Simulation summary

[DFT-LDA] Cu2Al (space group P-3m1), (10-10) surface, 14.2 Å film: calculated Eg = 0.00 eV
[DFT (PBEsol)] (001)-oriented PoSe3 surface (space group Im-3m), 8.8 Å thick: density of states N(E) averaged over approximately EF ± 0.2 eV = 0.702 states/eV per atom
[DFT (PBEsol)] (100)-oriented YPtAg2 surface (space group I4/mmm), 6.0 Å thick: work function Φ = 4.11 eV
[mBEEF] AgVF6 (space group C2/m), neutral H_i center, supercell of 32 atoms: total spin magnetic moment of the cell = 1 μB, max. atomic spin moment ms = 0.787 μB
[DFT (r2SCAN)] Au8Al (space group I4/mmm): E_f = -0.09 eV atom⁻¹
[DFT (r2SCAN)] Sc4Ag2HgAl (space group C2/m): density of states N(E) averaged over approximately EF ± 0.4 eV = 0.759 states/eV per atom
[DFT (PBEsol)] RuIrCo3, (010) film, about 7 Å thick (on the ordered crystal's own axes): work function Φ = 5.07 eV
[PET-OMat-S (machine-learned potential)] SnGe3S2Se2 (space group Cm): V/N = 23.7 Å³ per atom
[HISS] (11-20)-oriented SrFeO6I surface (space group P312), 10.4 Å thick (remark: not the ground state): calculated Eg = 2.75 eV
[DFT (r2SCAN)] Y3PtAg2 (space group P4/mmm): V/N = 22.9 Å³ per atom
[HSE12] AgCu6In (space group P-6m2), Pd_Cu center (site 1 of 2), 1 out of 18: density of states N(E) averaged over approximately EF ± 0.4 eV = 0.200 states/eV per atom
[SOGGA] YCoF5 (space group C2/c), neutral Co-on-Y antisite, 28-atom cell: calculated gap between the highest occupied and lowest unoccupied levels = 0.000 eV
[DFT (PBEsol)] (010)-oriented AgBi2Se3Cl surface (space group P21/m), 6.1 Å thick: conduction band minimum below the vacuum level = 4.15 eV
[DFT (r2SCAN)] V6GeSb (space group Pm-3), Zn substituting for Ge, 1 in 4: density of states N(E) averaged over approximately EF ± 0.4 eV = 1.136 states/eV per atom
[DFT (PBEsol)] Ti6CuTe2, slab model of the (10-10) surface, slab thickness of about 12 Å, surface indexed in the ordered cell (remark: doubtful: the cells may be in different spin or electronic states, so their differences needn't come from the stated change): work function Φ = 3.76 eV
[r2SCAN+SOC] (10-10)-oriented ThPtIn surface (space group P-62m), 19.5 Å thick: work function Φ = 3.21 eV